Computed values

1. vanadium carbide (VC) (No. 225), H at a vacancy trap on the V sublattice: r²SCAN (remark: not checked against measurements; run without spin, though r2SCAN would give the crystal moments; the lone vacancy reconstructs, with host C displaced off the lattice sites) log10 of the vacancies per host atom needed to trap half of the H (100 °C) -29.2, log10 of the vacancies per host atom needed to trap half of the H (400 °C) -16.1, log10 of the vacancies per host atom needed to trap half of the H (800 °C) -10.1
2. Mo3Si (Pm-3n), H trapped at a vacancy of Mo: RPBE on rescaled r2SCAN geometries (remark: not checked against measurements) log10 of the vacancies per host atom needed to trap half of the H (100 °C) -14.6, log10 of the vacancies per host atom needed to trap half of the H (400 °C) -8.2, log10 of the vacancies per host atom needed to trap half of the H (800 °C) -5.2
3. niobium trialuminide (NbAl3) (No. 139), H at a vacancy trap on the Nb sublattice: PBEsol on rescaled r2SCAN geometries (remark: not checked against measurements) log10 of the vacancies per host atom needed to trap half of the H (100 °C) -3.7, log10 of the vacancies per host atom needed to trap half of the H (400 °C) -2.4, log10 of the vacancies per host atom needed to trap half of the H (800 °C) -1.8
4. Ti2AlC (No. 194), H at a vacancy trap on the Ti sublattice: RPBE on rescaled r2SCAN geometries (remark: not checked against measurements; the lone vacancy reconstructs, with one Al atom moved from its own site to a site of Ti) log10 of the vacancies per host atom needed to trap half of the H (100 °C) -10.5, log10 of the vacancies per host atom needed to trap half of the H (400 °C) -5.8, log10 of the vacancies per host atom needed to trap half of the H (800 °C) -3.6
5. Ag (Fm-3m), H trapped at a vacancy: r²SCAN (remark: not checked against measurements) log10 of the vacancies per host atom needed to trap half of the H (100 °C) -3.4, log10 of the vacancies per host atom needed to trap half of the H (400 °C) -2.2, log10 of the vacancies per host atom needed to trap half of the H (800 °C) -1.5
6. zirconium (Zr) (No. 194), one hydrogen atom captured by a single vacancy: PBEsol on rescaled r2SCAN geometries (remark: not checked against measurements) log10 of the vacancies per host atom needed to trap half of the H (100 °C) -3.1, log10 of the vacancies per host atom needed to trap half of the H (400 °C) -1.9, log10 of the vacancies per host atom needed to trap half of the H (800 °C) -1.3
7. tungsten carbide (WC) (No. 187), H at a vacancy trap on the C sublattice: RPBE on rescaled r2SCAN geometries (remark: not checked against measurements) log10 of the vacancies per host atom needed to trap half of the H (100 °C) -6.6, log10 of the vacancies per host atom needed to trap half of the H (400 °C) -4.0, log10 of the vacancies per host atom needed to trap half of the H (800 °C) -2.9
8. RuTi (No. 221), H at a vacancy trap on the Ru sublattice: r2SCAN+rVV10 on rescaled r2SCAN geometries (remark: not checked against measurements) log10 of the vacancies per host atom needed to trap half of the H (100 °C) -14.1, log10 of the vacancies per host atom needed to trap half of the H (400 °C) -7.8, log10 of the vacancies per host atom needed to trap half of the H (800 °C) -4.9
9. niobium nitride (NbN) (No. 187), H at a vacancy trap on the N sublattice: RPBE on rescaled r2SCAN geometries (remark: not checked against measurements) log10 of the vacancies per host atom needed to trap half of the H (100 °C) -9.7, log10 of the vacancies per host atom needed to trap half of the H (400 °C) -5.7, log10 of the vacancies per host atom needed to trap half of the H (800 °C) -3.9
10. tantalum nitride (TaN) (No. 187), H at a vacancy trap on the N sublattice: RPBE on rescaled r2SCAN geometries (remark: not checked against measurements) log10 of the vacancies per host atom needed to trap half of the H (100 °C) -10.1, log10 of the vacancies per host atom needed to trap half of the H (400 °C) -6.0, log10 of the vacancies per host atom needed to trap half of the H (800 °C) -4.3
11. ruthenium aluminide (RuAl) (No. 221), H at a vacancy trap on the Ru sublattice: r²SCAN (remark: not checked against measurements) log10 of the vacancies per host atom needed to trap half of the H (100 °C) -8.1, log10 of the vacancies per host atom needed to trap half of the H (400 °C) -4.7, log10 of the vacancies per host atom needed to trap half of the H (800 °C) -3.1
12. platinum dialuminide (PtAl2) (No. 225), H at a vacancy trap on the Al sublattice: RPBE on rescaled r2SCAN geometries (remark: not checked against measurements) log10 of the vacancies per host atom needed to trap half of the H (100 °C) -7.6, log10 of the vacancies per host atom needed to trap half of the H (400 °C) -4.4, log10 of the vacancies per host atom needed to trap half of the H (800 °C) -3.0
13. ruthenium(IV) oxide (RuO2) (No. 136), H at a vacancy trap on the Ru sublattice: RPBE on rescaled r2SCAN geometries (remark: not checked against measurements; run without spin, though r2SCAN would give the crystal moments; it has a very soft mode at the vacancy, so its vibrations are rough) log10 of the vacancies per host atom needed to trap half of the H (100 °C) -15.3, log10 of the vacancies per host atom needed to trap half of the H (400 °C) -8.9, log10 of the vacancies per host atom needed to trap half of the H (800 °C) -6.0
14. niobium (Nb) (No. 229), one hydrogen atom captured by a single vacancy: RPBE on rescaled r2SCAN geometries (remark: not checked against measurements) log10 of the vacancies per host atom needed to trap half of the H (100 °C) -5.4, log10 of the vacancies per host atom needed to trap half of the H (400 °C) -3.2, log10 of the vacancies per host atom needed to trap half of the H (800 °C) -2.2
15. platinum (Pt) (No. 225), one hydrogen atom captured by a single vacancy: r²SCAN (remark: not checked against measurements; run without spin, though r2SCAN would give the crystal moments) log10 of the vacancies per host atom needed to trap half of the H (100 °C) -7.8, log10 of the vacancies per host atom needed to trap half of the H (400 °C) -4.3, log10 of the vacancies per host atom needed to trap half of the H (800 °C) -2.6
16. Ni2Al3 (No. 164), H at a vacancy trap on the Al sublattice, the lowest of the inequivalent Al sites: r2SCAN+rVV10 on rescaled r2SCAN geometries (remark: not checked against measurements; includes the vacancy's move to another kind of site) log10 of the vacancies per host atom needed to trap half of the H (100 °C) -12.5, log10 of the vacancies per host atom needed to trap half of the H (400 °C) -7.5, log10 of the vacancies per host atom needed to trap half of the H (800 °C) -5.2
17. ditantalum nitride (Ta2N) (No. 162), H at a vacancy trap on the N sublattice, the lowest of the inequivalent N sites: RPBE on rescaled r2SCAN geometries (remark: not checked against measurements) log10 of the vacancies per host atom needed to trap half of the H (100 °C) -9.0, log10 of the vacancies per host atom needed to trap half of the H (400 °C) -5.2, log10 of the vacancies per host atom needed to trap half of the H (800 °C) -3.4
18. tungsten (W) (No. 229), one hydrogen atom captured by a single vacancy: r²SCAN (remark: not checked against measurements; it has a very soft mode at the vacancy, so its vibrations are rough) log10 of the vacancies per host atom needed to trap half of the H (100 °C) -19.5, log10 of the vacancies per host atom needed to trap half of the H (400 °C) -11.3, log10 of the vacancies per host atom needed to trap half of the H (800 °C) -7.5
19. OsAl (No. 221), H at a vacancy trap on the Al sublattice: PBEsol on rescaled r2SCAN geometries (remark: not checked against measurements; the lone vacancy reconstructs, with one Os atom moved from its own site to a site of Al) log10 of the vacancies per host atom needed to trap half of the H (100 °C) -12.1, log10 of the vacancies per host atom needed to trap half of the H (400 °C) -6.7, log10 of the vacancies per host atom needed to trap half of the H (800 °C) -4.2
20. Ti2AlN (P63/mmc), H trapped at a vacancy of Al: r2SCAN+rVV10 on rescaled r2SCAN geometries (remark: not checked against measurements) log10 of the vacancies per host atom needed to trap half of the H (100 °C) -16.7, log10 of the vacancies per host atom needed to trap half of the H (400 °C) -9.4, log10 of the vacancies per host atom needed to trap half of the H (800 °C) -5.9
21. Nb2N (P-31m), H trapped at a vacancy of Nb: RPBE on rescaled r2SCAN geometries (remark: not checked against measurements) log10 of the vacancies per host atom needed to trap half of the H (100 °C) -5.1, log10 of the vacancies per host atom needed to trap half of the H (400 °C) -3.0, log10 of the vacancies per host atom needed to trap half of the H (800 °C) -2.0
22. niobium monocarbide (NbC) (No. 225), H at a vacancy trap on the Nb sublattice: r²SCAN (remark: not checked against measurements) log10 of the vacancies per host atom needed to trap half of the H (100 °C) -25.9, log10 of the vacancies per host atom needed to trap half of the H (400 °C) -14.6, log10 of the vacancies per host atom needed to trap half of the H (800 °C) -9.4
23. nickel (Ni) (No. 225), one hydrogen atom captured by a single vacancy, ferromagnetic: r2SCAN on rescaled RPBE geometries (remark: not checked against measurements; this functional tends to overestimate metals' moments) log10 of the vacancies per host atom needed to trap half of the H (100 °C) -5.3, log10 of the vacancies per host atom needed to trap half of the H (400 °C) -3.4, log10 of the vacancies per host atom needed to trap half of the H (800 °C) -2.4
24. nickel monosilicide (NiSi) (No. 62), H at a vacancy trap on the Si sublattice: PBEsol on rescaled r2SCAN geometries (remark: not checked against measurements) log10 of the vacancies per host atom needed to trap half of the H (100 °C) -16.3, log10 of the vacancies per host atom needed to trap half of the H (400 °C) -9.2, log10 of the vacancies per host atom needed to trap half of the H (800 °C) -5.9
25. tantalum diboride (TaB2) (No. 191), H at a vacancy trap on the B sublattice: r²SCAN (remark: not checked against measurements; the real crystal is probably full of vacancies, unlike this ideal one) log10 of the vacancies per host atom needed to trap half of the H (100 °C) -22.0, log10 of the vacancies per host atom needed to trap half of the H (400 °C) -12.4, log10 of the vacancies per host atom needed to trap half of the H (800 °C) -7.9
26. iron (Fe) (No. 229), one hydrogen atom captured by a single vacancy, ferromagnetic: RPBE (remark: not checked against measurements) log10 of the vacancies per host atom needed to trap half of the H (100 °C) -8.2, log10 of the vacancies per host atom needed to trap half of the H (400 °C) -4.8, log10 of the vacancies per host atom needed to trap half of the H (800 °C) -3.3
27. copper dialuminide (CuAl2) (No. 140), H at a vacancy trap on the Al sublattice: PBEsol on rescaled r2SCAN geometries (remark: not checked against measurements) log10 of the vacancies per host atom needed to trap half of the H (100 °C) -3.3, log10 of the vacancies per host atom needed to trap half of the H (400 °C) -1.9, log10 of the vacancies per host atom needed to trap half of the H (800 °C) -1.2
28. tungsten mononitride (WN) (No. 221), H at a vacancy trap on the W sublattice: r2SCAN+rVV10 on rescaled r2SCAN geometries (remark: not checked against measurements) log10 of the vacancies per host atom needed to trap half of the H (100 °C) -11.2, log10 of the vacancies per host atom needed to trap half of the H (400 °C) -6.8, log10 of the vacancies per host atom needed to trap half of the H (800 °C) -4.8
29. TiAlN2 (No. 141), H at a vacancy trap on the Al sublattice: RPBE on rescaled r2SCAN geometries (remark: not checked against measurements; the lone vacancy reconstructs, with one Ti atom moved from its own site to a site of Al) log10 of the vacancies per host atom needed to trap half of the H (100 °C) -27.6, log10 of the vacancies per host atom needed to trap half of the H (400 °C) -15.3, log10 of the vacancies per host atom needed to trap half of the H (800 °C) -9.6
30. rhodium silicide (RhSi) (No. 62), H at a vacancy trap on the Si sublattice: RPBE on rescaled r2SCAN geometries (remark: not checked against measurements) log10 of the vacancies per host atom needed to trap half of the H (100 °C) -13.9, log10 of the vacancies per host atom needed to trap half of the H (400 °C) -7.8, log10 of the vacancies per host atom needed to trap half of the H (800 °C) -4.9
31. molybdenum phosphide (MoP) (No. 187), H at a vacancy trap on the Mo sublattice: PBEsol on rescaled r2SCAN geometries (remark: not checked against measurements) log10 of the vacancies per host atom needed to trap half of the H (100 °C) -7.8, log10 of the vacancies per host atom needed to trap half of the H (400 °C) -4.6, log10 of the vacancies per host atom needed to trap half of the H (800 °C) -3.2